With PET-OMat-S (machine-learned potential), we obtain for MgZn3Te4 (space group P3m1) an energy of formation of -0.6 eV/atom.

With LDA, we obtain for NbTaGe (space group P-62m) (remark: doubtful: it includes the strain energy of another functional's geometry) an energy of formation of -0.3 eV/atom.

Calculations on In4P2BiSb (space group Pm) (Pm chemical order, 50% hetero-pairs) with PBEsol yield an energy of formation of 0.0 eV/atom.

With RPA@PBEsol, we obtain for Fe3IrN (space group Pm-3m) (remark: doubtful: it includes the strain energy of another functional's geometry) an energy of formation of 0.0 eV/atom.

Calculations on GaYCl6 (space group R-3) with SevenNet-0 (machine-learned potential) yield an energy of formation of -1.7 eV/atom.

Calculations on NiPt7 (space group Fm-3m) (magnetic ordering: ferromagnetic) with AM05 yield an energy of formation of 0.0 eV/atom.

With SCAN, we obtain for Hg4Mg2SSe5 (space group P3m1) (remark: doubtful: it includes the strain energy of another functional's geometry) an energy of formation of -0.6 eV/atom.

With PBEsol, we obtain for Sr2BiTaO6 (space group C2/m) an energy of formation of -2.6 eV/atom.

With r2SCAN, we obtain for InAu4Pt (space group P-6m2) (remark: doubtful: it includes the strain energy of another functional's geometry) an energy of formation of 0.0 eV/atom.

With WC, we obtain for AlGaNSb (space group Pmc2_1) an energy of formation of -0.4 eV/atom.

Calculations on AuAgK2Te2 (space group P-6m2) with WC yield an energy of formation of -0.6 eV/atom.

Calculations on SnCaS3 (space group Cmcm) with r2SCAN yield an energy of formation of -1.2 eV/atom.